Computed values

Sr17Cu18AuP18 (space group C2) was studied in r2SCAN, where its bulk elastic modulus equals 70 GPa.
Within r2SCAN, intermetallic Hf₂IrAl₈ (space group P4/mmm) is found to have an atomic volume of 16.8 Å³ per atom.
barium tin phosphide (BaSn₂P₂) (space group P4₂mc) was studied in r²SCAN+rVV10, where its heat of formation equals -0.56 eV atom⁻¹.
Within r²SCAN+rVV10, the (01-15) surface of CdGaSbS (space group R3m) (remark: may be polar) is found to have an E_surf of 0.77 J/m2.
the PbAs₂O₆ (101̄1) surface (space group P3̄1m) was studied in r²SCAN+rVV10, where its ionization energy (IE) calculated with a semilocal XC functional equals 7.13 eV and its E_vac − E_CBM (semilocal DFT) equals 4.15 eV.
The (131) surface of NiPt5 (space group Cmmm) was studied in r2SCAN, where its E_vac − EF equals 5.43 eV.
t-lanthanum vanadate was studied in r2SCAN, where its surface V_O formation energy equals 4.96 eV.
The (111) surface of zirconium nickel nitride (Zr₄Ni₂N) (space group Fd3̄m) was studied in r2SCAN (remark: on the ZrNi side of (111), O next to Zr, H to Ni and Zr), where its r2SCAN activation energy for dissociation of adsorbed H₂O equals 0.22 eV, its r2SCAN dissociative adsorption energy of H₂O (adjacent fragments) equals -2.35 eV and its transition-state energy ETS for dissociative adsorption of H₂O (r²SCAN) equals -0.976 eV.